With PBEsol, we obtain for Rb₂PdC₂ (space group P-3m1) a frequency of the lowest Γ-point optical mode (negative values denote imaginary frequencies) of 37.22 cm-1, a mean electronic dielectric constant ε_∞ of 5.422 and a directionally averaged long-wavelength refractive index of 2.329.

With PBEsol, we obtain for zinc-blende CuCl (space group F-43m) (-1.5% biaxial strain in the (110) plane) a frequency of the lowest Γ-point optical mode (negative values denote imaginary frequencies) of 181.7 cm-1.

Calculations on In₃GaP₂As₂ (space group Pmm2) with LDA yield a frequency of the lowest Γ-point optical mode (negative values denote imaginary frequencies) of 52.61 cm-1.

Calculations on TiPt₃Al₂ (space group P-3m1) with PET-OMat-S (machine-learned potential) yield a frequency of the lowest Γ-point optical mode (negative values denote imaginary frequencies) of 76.34 cm-1.